DFT results

Within r2SCAN+U, CdMoSbO6 [P42nm] is found to have an antiferromagnetic-to-paramagnetic transition temperature of 6.9 K, a mean-field ordering temperature of 9.3 K, a paramagnetic Curie–Weiss temperature of -5.4 K, a spin-wave bandwidth of 7.3 meV, a highest magnon speed of 2.8 km s⁻¹ and a min. magnon speed of 1.5 km s⁻¹. Gd4N2S3 [C2/m] was studied in DFT (r2SCAN), where its antiferromagnetic-to-paramagnetic transition temperature equals 7.9 K, its mean-field ordering temperature equals 14 K and its paramagnetic Curie–Weiss temperature equals -22 K.